First-principles data

According to r²SCAN, IrMo5V6 in Immm, No. 71 has an elastic constant C44 of 81.0 GPa, an elastic constant C55 of 148 GPa and an elastic constant C66 of 82.1 GPa.